{"compound": "uncovered TiN(100) vs. amorphous Si3N4 functionalized with NH2 at 4.3/nm² and NH at 4.3/nm²", "system": "initial uptake of bis(ethylcyclopentadienyl)ruthenium after the inhibitor isopropanol (100 Pa; a layer with a one-molecule gap in each cell wherever it stays), under 10 Pa of precursor", "method": "transition-state theory on rev-vdW-DF2//r²SCAN+rVV10 (no better than guessing on published processes)", "remark": "this method missed its lab check on sticking probabilities; first steps on ideal surfaces, not a film's selectivity; one patch of a glass that a learned potential made; the slab has a lower form; this approach missed its lab check on selectivity; uptake on Si3N4 is rough; uptake on TiN(100) is rough", "log10 of the uptake rate on TiN(100) over that on Si3N4 (150 °C)": 1.2, "log10 of the uptake rate on TiN(100) over that on Si3N4 (250 °C)": 1.1, "log10 of the uptake rate on TiN(100) over that on Si3N4 (350 °C)": 1.0}
{"compound": "Mo(110) with adsorbed HI and no other surface species or termination layer", "system": "molecular adsorption, coverage 0.89 nm⁻²", "method": "rev-vdW-DF2", "remark": "at best metastable, as a reacted form is lower in r2SCAN+rVV10", "shortest bond from adsorbate I to surface Mo [Å]": 2.81}
{"compound": "non-crystalline In–Ga–Zn oxide with [In]:[Ga]:[Zn] = 1:3:6", "system": "O atom (bonded to 1 Ga and 2 Zn; 2.67 Å from the defect) at interstitial H (charge -1; as H on metal; nearest metals Zn at 1.6 Å, Ga at 2.4 Å, Zn at 2.8 Å, Zn at 2.9 Å and Zn at 3.0 Å)", "method": "DFT (r2SCAN)", "remark": "such values missed their lab check; a learned potential made the glass; usually not the lowest form at this charge", "quadrupole coupling C_Q of ¹⁷O [MHz]": 4.40, "field-gradient asymmetry η": 0.59}
{"compound": "amorphous In-Ga-Zn oxide (In:Ga:Zn = 1:3:2)", "system": "Ga atom (neighbours O at 1.84, 1.84 and 1.89 Å; H at 1.97 Å; nearest metal Ga at 2.85 Å; 1.79 Å from the defect) at an O vacancy holding one H (charge 0; as H on metal; the missing O was bonded to 3 Ga; nearest metals Ga at 1.8 Å, Ga at 1.8 Å, Ga at 2.0 Å, Ga at 3.5 Å and Zn at 3.5 Å)", "method": "DFT (r2SCAN)", "remark": "not checked against measurements; a learned potential made the glass; it may ionize in a larger cell; this method's Ga and In couplings were 30 to 70% too small in two measured radicals; the isotropic part lacks core polarization; this form is never the stable one in HSE06", "isotropic ⁶⁹Ga hyperfine coupling [MHz]": 653, "principal ⁶⁹Ga hyperfine value (smallest in size) [MHz]": 621, "principal ⁶⁹Ga hyperfine value (middle in size) [MHz]": 627, "principal ⁶⁹Ga hyperfine value (largest in size) [MHz]": 711}
{"compound": "C49 TiSi2", "system": "(010) single crystal, in-plane transport perpendicular to [100], fully diffuse surface scattering (p = 0)", "method": "r²SCAN + a Boltzmann size-effect model", "remark": "not checked against measurements; its bulk resistivity comes from a calculation that missed its lab check", "square-wire resistivity at 295 K (5 nm wide) [μΩ cm]": 42.3, "square-wire resistivity at 295 K (10 nm wide) [μΩ cm]": 27.5, "square-wire resistivity at 295 K (20 nm wide) [μΩ cm]": 20.0}
{"compound": "isolated neutral I–W atom pair", "system": "lowest electronic state found, unrestricted calculation", "method": "scalar-relativistic r²SCAN", "expectation value of S² (0.4 Å apart)": 0.76, "expectation value of S² (0.45 Å apart)": 1.09, "expectation value of S² (0.5 Å apart)": 1.75, "expectation value of S² (0.6 Å apart)": 0.75, "expectation value of S² (0.7 Å apart)": 0.77, "expectation value of S² (0.8 Å apart)": 0.76}
{"compound": "an isolated pair of neutral V and Ba atoms", "system": "lowest electronic state found, relative to the separate atoms", "method": "scalar-relativistic CCSD(T)", "remark": "not checked against measurements; less sure, as one determinant describes the pair poorly", "interaction energy (0.9 Å apart) [eV]": 264.2, "interaction energy (1.4 Å apart) [eV]": 33.18, "interaction energy (1.5 Å apart) [eV]": 22.02, "interaction energy (1.6 Å apart) [eV]": 14.55, "interaction energy (2 Å apart) [eV]": 2.403, "interaction energy (2.2 Å apart) [eV]": 0.790}
{"compound": "free-standing monolayer 1H-MoS2 at 6% biaxial tension with two S vacancies, one in each face and as close as possible, plus one adsorbed Pd atom", "system": "at the saddle point for penetration through the sheet", "method": "r²SCAN+rVV10", "distance from the sheet's mid-plane [Å]": 0.37, "Bader charge of Pd [e]": -0.62, "shortest Pd-Mo distance [Å]": 2.40, "deformation energy of the sheet [eV]": 0.59}
{"compound": "In-Ga-O in the amorphous phase (In:Ga at. ratio 1:5)", "system": "Ga atom (bonded to 4 O; 3.92 Å from the defect) at an O vacancy holding one H (charge -1; as H on metal; the missing O was bonded to 3 Ga; nearest metals Ga at 1.6 Å, In at 1.8 Å, Ga at 2.1 Å, Ga at 3.1 Å and Ga at 3.4 Å)", "method": "HSE06 on r²SCAN geometries", "remark": "such values missed their lab check; a learned potential made the glass; metals trap two of the electrons, and in HSE06 such forms are almost never as stable as charge +1", "quadrupole coupling C_Q of ⁷¹Ga [MHz]": 9.6}
{"compound": "alpha-Al2O3", "system": "Br at the O position (BrO), charge state +1, free-carrier scattering neglected, defect concentration 1 × 10²⁰ cm⁻³, directionally averaged", "method": "r²SCAN + T-matrix and Boltzmann transport", "remark": "this method missed its lab check on dopants that give free carriers; the defect's scattering is probably a little low", "reduction of the lattice thermal conductivity at 300 K [%]": 27, "added thermal resistivity at 300 K [m K/kW]": 9.5}
{"compound": "one Ni atom on free-standing graphene with a six-atom hole (one ring) whose 6 rim atoms are replaced by O", "method": "HSE06+rVV10 on r²SCAN+rVV10 geometries", "remark": "the same calculation in r2SCAN+rVV10 missed its lab check; the saddle is unconfirmed", "energy relative to the free atom (at the transition state for passing through) [eV]": -0.09, "energy relative to an adatom on the pristine sheet (at the transition state for passing through) [eV]": 0.48}
{"compound": "gas-phase reaction RuOF4⁻ → RuF4⁻ + O", "method": "ωB97M-V//ωB97X-D3(BJ)", "remark": "not checked against measurements; unsure, as CCSD(T) disagrees; a ground state's spin is unsure", "dissociation energy at 0 K [eV]": 3.15}
{"compound": "NiAl", "space_group": "Pm-3m", "system": "Au at the Al position (AuAl)", "method": "DFT (r2SCAN)", "remark": "not checked against measurements", "solution energy (against bulk Au and bulk Al) [eV]": 1.51}
{"compound": "HfO2", "system": "O primary knock-on atom (PKA), monoclinic baddeleyite structure, axes a < b < c, β = 99°, bonded to 4 Hf, 192-atom cell at 0 K, kicked along [1 0.07 0.37], 61° from pointing at a bonded neighbour, on a line that passes 0.9 Å from the O atom 2.8 Å ahead, one trajectory after a recoil of 27.1 eV", "method": "r²SCAN molecular dynamics", "distance of the struck atom from its site (at 2.49 fs) [Å]": 0.45, "distance of the struck atom from its site (at 3.74 fs) [Å]": 0.67, "distance of the struck atom from its site (at 5.64 fs) [Å]": 0.99, "distance of the struck atom from its site (at 8.29 fs) [Å]": 1.41, "distance of the struck atom from its site (at 12.77 fs) [Å]": 2.02, "distance of the struck atom from its site (at 19.17 fs) [Å]": 2.62}
{"compound": "silicon in place of an tantalum atom in amorphous TaC", "system": "site average", "method": "DFT (r2SCAN)", "remark": "not checked against measurements; a learned potential made the glass", "substitution energy (against bulk Si and bulk Ta) [eV]": 2.76}
{"compound": "the aqueous equilibrium [SiF5(OH)]²⁻ + HF ⇌ [SiF6]²⁻ + H2O", "method": "ωB97M-V/SMD//B3LYP-D4 with 12 explicit outer waters plus a DLPNO-CCSD(T) correction found without them", "remark": "not checked against measurements, and ωB97M-V/SMD's mean absolute error on binding constants is 1.8 log units", "log10 of the equilibrium constant at 25 °C": 4.9}
{"compound": "non-crystalline In–Ga–Zn oxide with [In]:[Ga]:[Zn] = 2:2:1", "system": "Ga atom (bonded to 4 O at 1.82 to 1.89 Å) (the lower in coupling of 2 such), melt-quench model no. 7, without defects", "method": "DFT (r2SCAN)", "remark": "such values missed their lab check; a learned potential made the glass", "quadrupole coupling C_Q of ⁷¹Ga [MHz]": -9.9, "field-gradient asymmetry η": 0.61}
{"compound": "neutral Si–N hydrolysis of Si(OH)3-NH2 (Si3N4 cluster model) in water", "system": "in neat water with 3 additional explicit waters, associative route", "method": "r²SCAN-D4/SMD//B3LYP-D4", "remark": "this method missed its lab check", "Gibbs energy of the reactant complex relative to the separated reactants (25 °C) [kJ/mol]": 1.8, "Gibbs energy of the first transition state relative to the separated reactants (Si-O forms and 2 H transfers, 25 °C) [kJ/mol]": 35.9, "Gibbs energy of the intermediate relative to the separated reactants (adduct, 25 °C) [kJ/mol]": -15.4, "Gibbs energy of the second transition state relative to the separated reactants (Si-N breaks, 25 °C) [kJ/mol]": 0.5, "Gibbs energy of the product complex relative to the separated reactants (25 °C) [kJ/mol]": -51.3}
{"compound": "beta-Si3N4", "system": "complex formed by B at the Si position and C at the Si position (BSi–CSi), charge 0, C1 symmetry, local vibrational mode: the highest of 5, mainly a stretch of N-C", "method": "DFT (r2SCAN)", "isotope shift of the harmonic wavenumber (¹³C in place of ¹²C at the defect's C) [cm-1]": -31.3, "isotope shift of the harmonic wavenumber (¹⁵N in place of ¹⁴N at an N 1.34 Å from the defect's C) [cm-1]": -13.6}
{"compound": "electron-impact dissociative attachment of ScH2 gas forming ScH and H⁻", "method": "CCSD(T)//ωB97X-D3(BJ)", "remark": "not checked against measurements; a ground state's spin is unsure", "thermochemical threshold energy at 0 K [eV]": 1.96}
{"compound": "a regular Zn-O bond near the interface of amorphous HfO2 on amorphous InGaZn4O7", "system": "1.9 Å into the amorphous InGaZn4O7 from interface 2, total charge 0, reaction: among the atoms of Zn-O + HF, a step that breaks Zn-O, Zn-F, O-Hf, Hf-O and O-H and forms Zn-F, O-Hf, O-H and Hf-O", "method": "RPBE", "remark": "one path at one site in one model; a more direct path may be much lower; may include a change elsewhere in the stack; an end point may not be fully relaxed; not checked against measurements", "energy of the transition state relative to the neutral site alone and HF in the gas [eV]": 0.85}
{"compound": "freestanding (100)-oriented antipolar Pbca ZrO2 thin film with a thickness of 6 cation layers", "system": "hkl in the 10.1 × 5.3 × 5.1 Å cell setting, 2 HCl/27 Å² adsorbed on each face", "method": "HSE06 on r²SCAN+rVV10 geometries", "remark": "not checked against measurements; sensitive to the arrangement of H", "magnitude of the difference between its faces' vacuum levels [eV]": 0.01, "change in ionisation energy from the bare film (from the bulk band edge, mean of both faces) [eV]": 1.12}
{"compound": "gas-phase reaction PH2(tBu) + HF → PH(tBu)F + H2", "method": "PBE0-D3(BJ)", "remark": "not checked against measurements; the barrier from the reactants' complex may be much higher", "activation enthalpy at 298 K (one step, from separated reactants) [kJ/mol]": 230.3, "activation entropy at 298 K and 1 bar (one step, from separated reactants) [J/(mol K)]": -133}
{"compound": "neutral Si–N hydrolysis of Si(NH2)(OH)2-NHSiH3 (Si3N4 cluster model) in water", "system": "in neat water with 3 additional explicit waters, associative route", "method": "PBE0-D3(BJ)/SMD//B3LYP-D4", "remark": "this method missed its lab check; in ωB97M-V/SMD it lies below a neighboring minimum, so is no barrier from that side", "Gibbs energy of the third transition state relative to the separated reactants (H transfer, 25 °C) [kJ/mol]": 23.0, "Gibbs energy of the fourth transition state relative to the separated reactants (Si-N breaks, 25 °C) [kJ/mol]": 15.5}
{"compound": "anatase TiO2", "system": "Mg in an interstitial position (Mg_i)", "method": "r²SCAN with HSE06 band edges + a hydrogenic model with r²SCAN's band mass", "remark": "a lower state may be missing; the host's gap is unsure", "transition level above valence band (+2/+1) [eV]": 3.62, "transition level below conduction band (+2/+1) [eV]": 0.02, "transition level above valence band (+1/0) [eV]": 3.63, "transition level below conduction band (+1/0) [eV]": 0.00}
{"compound": "Al(CH3)3 adsorbed on Al-terminated θ-CuAl2(001) precovered with 1.6 acac per nm²", "system": "1.83 nm² cell, acac: acetylacetonate", "method": "rev-vdW-DF2", "remark": "this method missed its lab check on clean surfaces; the surface itself rearranges; the clean surface's cell may differ in width; it binds differently on the clean surface", "change in adsorption energy from the clean surface (positive if weaker) [eV]": -0.06}
{"compound": "Cu_5 on H-terminated Ge(100)-(2×1), one H per dimer atom", "system": "most stable structure located, not reacted with the substrate", "method": "DFT-PBEsol", "remark": "the same calculation in r2SCAN+rVV10 missed its lab check; rests on an intact structure that is metastable against reacting with the surface", "energy per atom relative to the bulk metal [eV]": 1.19, "binding energy per atom against free atoms (positive if bound) [eV]": 2.89, "energy to split into adsorbed clusters of 3 and 2 atoms [eV]": 1.30}
{"compound": "monoclinic (P21/c) ZrO2 with Ce on 6.25% of cation sites, the dopants filling adjacent cation planes in turn, normal to the polar phase's b axis", "system": "unstrained Zr30Ce2O64 supercell", "method": "r²SCAN+rVV10", "remark": "not checked against measurements", "Hill bulk modulus [GPa]": 156, "Hill shear modulus [GPa]": 89}
{"compound": "RuAl", "space_group": "Pm-3m", "system": "Cr substituting for Ru at the (110) antiphase boundary, shift vector 1/2[1-11], laterally offset from the ideal fault structure", "method": "DFT (r2SCAN)", "magnetic moment of Cr (on the site nearest the fault plane) [μB]": 2.87, "magnetic moment of Cr (far from the fault) [μB]": 3.12}
{"compound": "polar orthorhombic Hf0.75Zr0.25O2 (S.G. 29, Pca21), 1.56% O site vacancies, uncompensated", "system": "unstressed, one Hf24Zr8O63 special quasi-random structure, single-domain, long axis labelled 1, positive 3 along the polarization relative to the fluorite parent phase", "method": "r²SCAN+rVV10", "remark": "not checked against measurements", "piezoelectric constant e33 [C/m²]": -1.62, "piezoelectric constant e31 [C/m²]": -1.52, "piezoelectric constant e32 [C/m²]": -1.54, "piezoelectric constant e15 [C/m²]": -0.22, "piezoelectric constant e24 [C/m²]": 0.66}
{"compound": "decomposition of adsorbed SiHN(CH3)2 to adsorbed SiN(CH3)2 and adsorbed H on silicon-terminated HfSi(210) (indexed with b < c < a)", "method": "rev-vdW-DF2", "Si-H distance in the transition state (breaking bond) [Å]": 2.10, "magnitude of the transition state's imaginary frequency (rigid slab) [cm-1]": 814, "net Bader charge on the adsorbate in the transition state [e]": -0.67, "zero-point correction to the forward barrier [eV]": -0.09}
{"compound": "free-standing 2H-WS2 ML with Mn at one W site and an H atom adsorbed beside it", "method": "rev-vdW-DF2", "remark": "not checked against measurements", "binding energy (positive if they attract) (between neutral defects) [eV]": 1.17}